First-principles data

formula  case  functional  remark  result
Si(111) with a full layer of H, one on each top Si atom  etch step (*Si)3SiH + HF(g) + H2O(g) → (*Si)3SiF + H2(g) + H2O(g) (HF replacing H, with H2O as the proton's relay), surface unit cell of 1.15 nm²  r2SCAN+rVV10  -  Si-F distance at the transition state (a bond that the reaction forms) 1.82 Å; O-H distance at the transition state (a bond that the reaction forms) 1.02 Å; H-H distance at the transition state (a bond that the reaction forms) 1.18 Å; F-H distance at the transition state (a bond that the reaction breaks) 1.52 Å; O-H distance at the transition state (a bond that the reaction breaks) 1.10 Å; Si-H distance at the transition state (a bond that the reaction breaks) 1.62 Å
α-quartz SiO2(0001) with 9.7 geminal OH groups per nm²  etch step (*O)2SiF2 + HF(g) → (*O)SiF3 + *OH (HF breaking the Si-O back bond, with a neighbouring group of the surface as the proton's relay), surface unit cell of 1.44 nm²  r2SCAN+rVV10  the saddle covers only a later part of the step  Si-F distance at the transition state (a bond that the reaction forms) 1.66 Å; O-H distance at the transition state (a bond that the reaction forms, shorter of two) 1.00 Å; O-H distance at the transition state (a bond that the reaction forms, longer of two) 1.82 Å; F-H distance at the transition state (a bond that the reaction breaks) 1.58 Å; O-H distance at the transition state (a bond that the reaction breaks) 1.00 Å; Si-O distance at the transition state (a bond that the reaction breaks) 1.74 Å